1. Zr₆ReOs₂ intermetallic (I4/mcm), (211) surface: r²SCAN surface energy γ 2.0 J/m²
2. strontium subnitride (R3̄m): the RPA on formation and cohesion (on r2SCAN's orbitals) RPA formation energy -0.62 eV per atom, RPA cohesive energy 3.23 eV per atom
3. HHgS₂Ta (R3m): r2SCAN+rVV10 cell volume per atom 18 Å³ per atom
4. lithium ruthenium silicide Li₂RuSi₃ (P6₃/mmc), spin-orbit: if heavy: r2SCAN with the coupling to phonons r2SCAN electronic specific heat coefficient γ, including any spin-orbit correction 19.77 mJ/(mol K²)